crystal  system  theory  remark  Bader charge of the Ga atom [e]  total Bader charge of the ligands [e]  outward displacement of the Ga atom [Å]  length of the Ga atom's shortest bond to the surface [Å]  number of the Ga atom's remaining bonds to the surface
bare β-Ga2O3(010)  top Ga atom (originally bonded to 3 O) carrying 3 Cl and 1 TMEDA (the surface has 3 H on its O atoms; TMEDA = tetramethylethylenediamine), 1.37 nm² cell  r2SCAN+rVV10  a state may be metastable; the surface is metastable, as it has a lower form  1.75  -1.64  2.39  1.90  1